formula & space group & system & theory & computed band gap [eV] & experiment \\
\hline
SrCo2Pb2 & I4/mmm & on the lattice of SrCo2Sn2 & DFT (PBEsol) & 0.00 & - \\
AlB$_{2}$N$_{3}$ & P3m1 & ε$_{biax}$ = +2% in the (11$\bar{2}$0) plane & DFT-LDA & 2.83 & - \\
KMgPCl6 & P312 & - & r2SCAN+D4 & 3.43 & - \\
ZrAgAl$_{2}$ & P4/mmm & - & MS-PBEl & 0.00 & - \\
Sr2ScNbO6 & Fm-3m & on the lattice of Ba2ScNbO6 & HSE06 hybrid DFT & 4.23 & - \\
Ni$_{2}$SnSb & P$\bar{6}$m2 & - & HSE06 hybrid DFT & 0.00 & - \\
antiperovskite Ti$_{3}$InN & - & ε$_{biax}$ = -2% in the (001) plane & DFT (PBEsol) & 0.00 & - \\
Nb2WB6 & R-3m & - & LDA (VWN) & 0.00 & - \\
LaGeN$_{2}$F & Cmcm & uniaxial [100] strain of -2.4%, laterally clamped & DD-RSH-CAM & 3.35 & - \\
GaSb & - & at 1 GPa & HSE06 hybrid DFT & 0.84 & GaSb (cubic, F-43m) at ambient pressure: band gap 0.72 eV (300 K) \\
YKSe$_{2}$ & P$\bar{3}$m1 & at the lattice parameters of YAgSe$_{2}$ & mTASK & 3.27 & - \\
hexagonal Gd2O3 & P-3m1 & -3.6% biaxial strain in the (10-10) plane, other dimensions held & TASK & 5.01 & unstrained Gd2O3 (Ia-3): band gap 5.6 eV \\
HgRhNiIn & F$\bar{4}$3m & at the lattice parameters of MgRhNiIn & HSE06 hybrid DFT & 0.00 & - \\
MgCd$_{3}$S$_{3}$Se & P3m1 & at 4 GPa & HSE06 hybrid DFT & 2.13 & - \\
Au$_{3}$AsTe$_{4}$ & I$\bar{4}$2m & at the lattice parameters of Cu$_{3}$AsTe$_{4}$ & HSE06 hybrid DFT & 0.00 & - \\
AlBNP & Pmc21 & - & SCAN+rVV10 & 1.07 & - \\